First-principles data

Calculations on Sn(Nb) in high-temperature tetragonal NbPO5 (site fraction 1/4) with DFT (PBEsol) yield a substitution energy E_sub of 6.33 eV.